Simulation summary

Task: estimate the r2SCAN+rVV10 result for GaMe2(OiPr) adsorbed on hydroxylated α-Al2O3(0001), with 15.3 bridging OH per nm² (molecular adsorption, coverage 0.73 nm⁻²) (remark: not checked against measurements; counts from the monomer, though the vapour can be largely dimers).
Answer: adsorbate binding energy E$_b$ (more negative = stronger binding) -1.82 eV

Q: What does RPBE-D3//r2SCAN+rVV10 give for SiMe3Cl adsorbed on hydroxylated monoclinic HfO2(-111), with 2.3 terminal OH and 2.3 bridging OH per nm² (molecular adsorption, coverage 0.76 nm⁻²) (remark: not checked against measurements; at best metastable, as a reacted form is lower in r2SCAN+rVV10)?
A: The adsorbate binding energy E$_b$ (more negative = stronger binding) is -0.70 eV.